Simulation summary

[r2SCAN] C14 TiZn2 in P63/mmc, #194, (11-20) facet: work function = 4.51 eV